Fe3PtPd2 (space group Cmmm); PBEsol (remark: without LO-TO splitting); highest Γ-point phonon frequency: 248 cm^-1
ilmenite-type ZnSnO3 (space group R-3), +3.6% uniaxial deformation along [0001], cell otherwise fixed; HISS (remark: without LO-TO splitting); highest Γ-point phonon frequency: 660 cm^-1
HgAlSI (space group P3m1); LDA (remark: without LO-TO splitting); highest Γ-point phonon frequency: 445 cm^-1
CdHg3STe3 (space group Amm2), -0.8% biaxial strain in the (001) plane; PET-OMAD-S (machine-learned potential) (remark: without LO-TO splitting); highest Γ-point phonon frequency: 221 cm^-1
In3P2As (space group P-3m1); PET-MAD-S 1.6 (machine-learned potential) (remark: without LO-TO splitting); highest Γ-point phonon frequency: 236 cm^-1
CoSi2 (space group I4/mcm); SevenNet-0 (machine-learned potential) (remark: without LO-TO splitting); highest Γ-point phonon frequency: 303 cm^-1
Sr2CuZnO4 (space group P4/mmm), +1% biaxial strain in the (001) plane; CHGNet 0.3.0 (machine-learned potential) (remark: without LO-TO splitting); highest Γ-point phonon frequency: 640 cm^-1
FeIr2Rh (space group I-4m2), at 2 GPa; r2SCAN (remark: without LO-TO splitting); highest Γ-point phonon frequency: 217 cm^-1
Ba2CoZnN (space group P4/mmm); HSE06 (remark: without LO-TO splitting); highest Γ-point phonon frequency: 754 cm^-1
In3Ga3Sb4As2 (space group P3m1); r2SCAN (remark: without LO-TO splitting); highest Γ-point phonon frequency: 224 cm^-1
Mg2CdZn3Se6 (space group P3m1), on the lattice of Mg2CdZn3S6; r2SCAN (remark: without LO-TO splitting); highest Γ-point phonon frequency: 397 cm^-1
Y4AuZn (space group P4/mmm); MACE-MPA-0 (machine-learned potential) (remark: without LO-TO splitting); highest Γ-point phonon frequency: 132 cm^-1